DFT (LDA) predicts that ReSTe (space group P-6m2) (at 8 GPa) has a near-Fermi-level density of states (DOS, window half-width ≈ 0.2 eV) of 0.772 states/eV per atom.
PBE+D3(BJ) predicts that SbTaS4 (space group Cm) (under an applied pressure of 1.5 GPa) has a near-Fermi-level density of states (DOS, window half-width ≈ 0.2 eV) of 0.237 states/eV per atom.
DFT (LDA) gives Pd a near-Fermi-level density of states (DOS, window half-width ≈ 0.2 eV) of 2.047 states/eV per atom, an average v_F of 3.097 10⁵ m/s, a Voigt–Reuss–Hill shear modulus of 57.37 GPa, a Young's modulus E in the Hill approximation of 158.8 GPa, an elastic stiffness coefficient c11 of 272.9 GPa and an elastic stiffness coefficient c12 of 205.1 GPa. Measurements on it find a shear modulus of 50 GPa, a Young's modulus of 124 GPa (in tension), a C11 of 227.1 GPa (single crystal, 300 K) and a C12 of 176 GPa (cubic, single crystal, 298 K, adiabatic).
WC gives Mn3AuZn2 (space group Cmmm) a near-Fermi-level density of states (DOS, window half-width ≈ 0.2 eV) of 0.856 states/eV per atom, a DOS spin polarization near E_F of -57.44 % and a maximum local spin moment of 3.263 μB.
DFT-PBEsol predicts that hexagonal Ni2In has a near-Fermi-level density of states (DOS, window half-width ≈ 0.2 eV) of 0.680 states/eV per atom.
DFT-PBEsol predicts that GaIn2 (space group I4/mmm) has a near-Fermi-level density of states (DOS, window half-width ≈ 0.2 eV) of 0.395 states/eV per atom.
DFT-PBEsol gives Mn2FeNi3 (space group Pmmm) (remark: doubtful) a near-Fermi-level density of states (DOS, window half-width ≈ 0.2 eV) of 1.250 states/eV per atom and a DOS spin polarization near E_F of 33.12 %.
DFT-PBEsol gives Ti2IrCo2Al (space group Amm2) a near-Fermi-level density of states (DOS, window half-width ≈ 0.2 eV) of 0.747 states/eV per atom.
DFT-PBEsol gives In3AsSb2 (space group I4/mmm) (-3% biaxial strain in the (001) plane) (remark: doubtful: the k-mesh, or the interpolation on it, may be too coarse) a near-Fermi-level density of states (DOS, window half-width ≈ 0.2 eV) of 0.568 states/eV per atom.
DFT-r2SCAN predicts that AgAl (space group P-6m2) has a near-Fermi-level density of states (DOS, window half-width ≈ 0.2 eV) of 0.210 states/eV per atom and an average v_F of 10.75 10⁵ m/s.
WC predicts that WCrN2 (space group P3m1) (lattice parameters set to WMoN2 values) has a near-Fermi-level density of states (DOS, window half-width ≈ 0.2 eV) of 0.307 states/eV per atom, a DOS spin polarization near E_F of 26.28 % and a maximum local spin moment of 1.947 μB.
DFT-PBE gives TiWAl6 (space group P4/mmm) (-1.6% (001) biaxial strain) a near-Fermi-level density of states (DOS, window half-width ≈ 0.2 eV) of 0.321 states/eV per atom, a strain energy per atom of 7.965 meV/atom and an average in-plane stress (tensile positive) of -5.287 GPa.
DFT-PBE gives T′-phase La2CuO4 (remark: doubtful) a near-Fermi-level density of states (DOS, window half-width ≈ 0.2 eV) of 0.132 states/eV per atom.
TPSS gives RuCoInAl (space group P4mm) a near-Fermi-level density of states (DOS, window half-width ≈ 0.2 eV) of 0.670 states/eV per atom and an average v_F of 3.214 10⁵ m/s.
DFT-PBE gives an atomically thin sheet of NbWS2Se2 (biaxially strained in plane by -0.8%) a near-Fermi-level density of states (DOS, window half-width ≈ 0.2 eV) of 0.540 states/eV per atom, a strain energy per atom of 2.160 meV/atom and an average in-plane stress σ_2D (+ tensile, − compressive) of -1.156 N/m.
DFT-PBEsol predicts that PbGeCO (space group R3m) has a near-Fermi-level density of states (DOS, window half-width ≈ 0.2 eV) of 0.084 states/eV per atom.